{"formula": "Hg₂S", "sg": "#152", "xc": "HSE06+D3", "calculated energy gap [eV]": 0.99}
{"formula": "Pd3Zn", "sg": "Pm-3m", "xc": "r2SCAN", "magnetization M [μ_B/atom]": 0.00}
{"formula": "Ga2SeS", "sg": "P-3m1", "xc": "DD-RSH-CAM with spin-orbit coupling", "calculated smallest vertical gap relative to the band gap Eg, both from DD-RSH-CAM [eV]": 0.27}
{"formula": "C₂SbH₇", "sg": "#31", "xc": "r2SCAN+D4", "magnetization M [μ_B/atom]": 0.00}
{"formula": "NaRh₄As₂Te", "sg": "#123", "xc": "r2SCAN", "density [g/cc]": 8.30, "energy relative to competing phases [meV atom⁻¹]": 173, "energy of cohesion [eV atom⁻¹]": 4.32, "density of states at the Fermi level [per eV per atom]": 0.39}
{"formula": "β-vanadium pentoxide", "xc": "r2SCAN+U", "incompressibility [GPa]": 48, "elastic shear modulus [GPa]": 38, "Young's modulus E [GPa]": 90, "observed": "V2O5 (Pmmn): bulk modulus = 50 GPa"}
{"formula": "ZrPd₄Cd₃", "sg": "#229", "xc": "r2SCAN", "bulk modulus K [GPa]": 135}
{"formula": "Au₃Cd₃Ga", "sg": "#167", "case": "no spin", "xc": "r2SCAN", "E_f [eV atom⁻¹]": -0.10}
{"formula": "perovskite rubidium manganese fluoride", "case": "start: HSE06", "xc": "DFT (HSE06)", "HSE06 band gap before the G0W0 quasiparticle correction [eV]": 5.45}
{"formula": "Y2Ir3Ga3", "sg": "Im-3m", "case": "no spin", "xc": "r2SCAN", "elastic shear modulus [GPa]": 52, "Young's modulus E [GPa]": 134}
{"formula": "Gd₂SbO₄Cl", "sg": "#139", "xc": "r2SCAN+rVV10", "magnetization M [μ_B/atom]": 0.88}
{"formula": "FeRhSe₄", "sg": "#14", "xc": "r2SCAN", "calculated energy gap [eV]": 0.00}
{"formula": "pyrite-structured iron dioxide", "xc": "r2SCAN", "density [g/cc]": 6.02, "energy relative to competing phases [meV atom⁻¹]": 200, "energy of cohesion [eV atom⁻¹]": 4.66}
{"formula": "CaCd₂P₂", "sg": "#164", "xc": "r2SCAN+rVV10", "magnetization M [μ_B/atom]": 0.00}
{"formula": "Sn₂TeS₆", "sg": "#162", "xc": "r2SCAN+rVV10", "calculated min. direct gap [eV]": 1.65}
{"formula": "Ca3Fe2O4Br2", "sg": "I4/mmm", "xc": "r2SCAN linear response", "magnon band width W_mag (linear-response method) [meV]": 364, "Weiss constant θ from linear-response Jij [K]": 1235}
{"formula": "ScInTe₃", "sg": "#70", "xc": "HSE06", "calculated min. direct gap [eV]": 0.74}
{"formula": "SrBe₃O₄", "sg": "#190", "xc": "PBEsol", "magnetization M [μ_B/atom]": 0.00}
{"formula": "potassium hexafluorovanadate(V) (KVF₆)", "sg": "#148", "xc": "r2SCAN+U", "density [g/cc]": 3.04, "energy relative to competing phases [meV atom⁻¹]": -114}
{"formula": "CuMn₂Ge₂O₆(OH)₄", "sg": "#14", "xc": "PBE0", "calculated energy gap [eV]": 4.11}
{"formula": "technetium tetrabromide (TcBr₄)", "sg": "#139", "xc": "HSE06", "calculated energy gap [eV]": 0.00}
{"formula": "TaMnCo₂B₆", "sg": "#38", "xc": "r2SCAN", "E_f [eV atom⁻¹]": -0.40}
{"formula": "Sc₂MoB₆", "sg": "#166", "xc": "PBE", "atomic volume [Å^3/atom]": 9.3}
{"formula": "K₂SiAs₂", "sg": "#72", "xc": "HSE06", "calculated min. direct gap [eV]": 2.08}
{"formula": "ScBe2", "sg": "P63/mmc", "xc": "rev-vdW-DF2", "atomic volume [Å^3/atom]": 12.7}
{"formula": "Rb17Gd5O16", "sg": "P21/m", "xc": "r2SCAN", "E_f [eV atom⁻¹]": -2.00}
{"formula": "barium magnesium carbonate (BaMg(CO₃)₂)", "sg": "#167", "xc": "DD-r2SCANH with spin-orbit coupling", "calculated energy gap [eV]": 8.57}
{"formula": "Ca₂CoSnO₆", "sg": "#14", "xc": "PBE", "E_f [eV atom⁻¹]": -1.93}
{"formula": "Hf2As4O13F2", "sg": "C2", "xc": "r2SCAN+rVV10", "magnetization M [μ_B/atom]": 0.00}
{"formula": "Gd₃TlC", "sg": "#221", "xc": "r2SCAN", "bulk modulus K [GPa]": 76}
{"formula": "FeGaS₃", "sg": "#36", "xc": "r2SCAN+rVV10", "density [g/cc]": 3.53, "energy relative to competing phases [meV atom⁻¹]": 67, "energy of cohesion [eV atom⁻¹]": 4.06}
{"formula": "lithium indium telluride (LiInTe₂)", "sg": "#115", "xc": "PBE", "calculated energy gap [eV]": 0.83, "observed": "LiInTe2 (chalcopyrite, I-42d): band gap = 1.46 eV"}